## AlBNP (space group C2/m), at 15 GPa
LDA results
me*: 0.34 m_e

## C3 N6 Sc1 Y1 (space group #8)
TASK results
median of the optical transition energies: 7.618 eV

## Ag3 F7 Hf1 (space group #8), -2.4% axial strain in the [100] direction
PBEsol results
remark: doubtful
hole conductivity effective mass (directional harmonic mean): 5.801 m_e

## Au3 Cu3 P2 S8 (space group #1)
PBEsol results
formation energy from the elements: -0.2 eV atom⁻¹